Simulation summary

Compound, Symmetry, System, Functional, Specific surface energy [J m⁻²]
MnBe3, Pm-3m, (111) surface, PBEsol, 2.77